Task: estimate the r²SCAN+rVV10 result for tetragonal (P42/nmc) HfO2 with Si on 6.25% of the cation sites (clamped to the polar phase's (001) plane at +3% biaxial strain, in its own lowest orientation, one quasi-random Hf30Si2O64 cell) (remark: the tetragonal cell is distorted, and is tetragonal only on average).
Answer: mean Born effective charge of Si 3.92 e, mean Born effective charge of Hf 5.06 e and mean Born effective charge of O -2.49 e

Task: estimate the r²SCAN+rVV10 result for monoclinic (P21/c) Hf0.5Zr0.5O2 with Si on 6.25% of the cation sites (clamped to the polar phase's (001) plane at +3% biaxial strain, in its own lowest orientation, one quasi-random Hf15Zr15Si2O64 cell).
Answer: mean Born effective charge of Si 3.85 e, mean Born effective charge of Hf 5.14 e, mean Born effective charge of Zr 5.20 e and mean Born effective charge of O -2.54 e

Q: What does r²SCAN+rVV10 give for the tetragonal polymorph of ZrO₂ (P42/nmc) with silicon replacing 6.25% of the host cations (clamped to the polar phase's (111) plane at -2% biaxial strain, in its own lowest orientation, one quasi-random Zr30Si2O64 cell)?
A: The mean Born effective charge of Si is 3.91 e, the mean Born effective charge of Zr is 5.38 e and the mean Born effective charge of O is -2.64 e.

Q: What does r²SCAN+rVV10 give for the tetragonal P42/nmc phase of ZrO₂ with Si on 6.25% of the cation sublattice and charge-uncompensated vacancies on 1.56% of the O sublattice (stress-free, one quasi-random Zr30Si2O63 cell)?
A: The mean Born effective charge of Si is 3.68 e, the mean Born effective charge of Zr is 5.36 e and the mean Born effective charge of O is -2.67 e.

Task: estimate the r²SCAN+rVV10 result for the tetragonal polymorph of Hf₀.₅Zr₀.₅O₂ (P42/nmc) with silicon replacing 12.5% of the host cations (stress-free, one quasi-random Hf14Zr14Si4O64 cell) (remark: the tetragonal cell is distorted, and is tetragonal only on average; the cell is held, and may deform if free).
Answer: mean Born effective charge of Si 3.87 e, mean Born effective charge of Hf 5.20 e, mean Born effective charge of Zr 5.32 e and mean Born effective charge of O -2.54 e

Task: estimate the r²SCAN+rVV10 result for Pca2_1 Hf₀.₅Zr₀.₅O₂:Si with 3.12% Si on the cation sublattice and 3.12% uncompensated O vacancies on the O sublattice (stress-free, one quasi-random Zr16Hf15SiO62 cell).
Answer: mean Born effective charge of Si 1.42 e, mean Born effective charge of Hf 5.28 e, mean Born effective charge of Zr 5.34 e and mean Born effective charge of O -2.68 e

Task: estimate the r²SCAN+rVV10 result for Pca2_1 HfO₂:Si with 6.25% Si on the cation sublattice and 3.12% uncompensated O vacancies on the O sublattice (stress-free, one quasi-random Hf30Si2O62 cell).
Answer: mean Born effective charge of Si 4.38 e, mean Born effective charge of Hf 5.05 e and mean Born effective charge of O -2.59 e

Q: What does r²SCAN+rVV10 give for Si-doped o-ZrO₂ (Pca2₁) at 12.5% of the cation sites, with the dopants layered in successive adjacent cation planes perpendicular to a (stress-free, Zr28Si4O64 cell)?
A: The mean Born effective charge of Si is 4.24 e, the mean Born effective charge of Zr is 5.33 e and the mean Born effective charge of O is -2.60 e.

Q: What does r²SCAN+rVV10 give for P42/nmc tetragonal ZrO₂ containing 6.25% silicon and 6.25% tin on the metal sites (stress-free, one quasi-random Zr28Si2Sn2O64 cell) (remark: the tetragonal cell is distorted, and is tetragonal only on average; the cell is held, and may deform if free)?
A: The mean Born effective charge of Si is 3.88 e, the mean Born effective charge of Zr is 5.38 e, the mean Born effective charge of Sn is 4.57 e and the mean Born effective charge of O is -2.62 e.

Q: What does r²SCAN+rVV10 give for P42/nmc tetragonal HfO₂ containing 3.12% silicon and 3.12% tin on the metal sites (stress-free, one quasi-random Hf30SiSnO64 cell) (remark: the tetragonal cell is distorted, and is tetragonal only on average)?
A: The mean Born effective charge of Si is 3.83 e, the mean Born effective charge of Hf is 5.21 e, the mean Born effective charge of Sn is 4.34 e and the mean Born effective charge of O is -2.57 e.

Q: What does r²SCAN+rVV10 give for tetragonal (P42/nmc) Hf0.5Zr0.5O2 with Si on 6.25% of the cation sites and uncompensated vacancies on 3.12% of the O sites (stress-free, one quasi-random Hf15Zr15Si2O62 cell) (remark: the tetragonal cell is distorted, and is tetragonal only on average)?
A: The mean Born effective charge of Si is 3.34 e, the mean Born effective charge of Hf is 5.32 e, the mean Born effective charge of Zr is 5.17 e and the mean Born effective charge of O is -2.65 e.

Q: What does r²SCAN+rVV10 give for the tetragonal P42/nmc phase of ZrO₂ with Si on 6.25% of the cation sublattice and charge-uncompensated vacancies on 3.12% of the O sublattice (stress-free, one quasi-random Zr30Si2O62 cell)?
A: The mean Born effective charge of Si is 3.69 e, the mean Born effective charge of Zr is 5.30 e and the mean Born effective charge of O is -2.69 e.